Simulation summary

| Formula | Symmetry | Functional | n<sub>PBEsol</sub> | PBEsol birefringence |
|---|---|---|---|---|
| SrMn(CO3)2 | R-3 | PBEsol, on the structure from r2SCAN+U, of the electrons alone, at long wavelengths | 1.794 | 0.257 |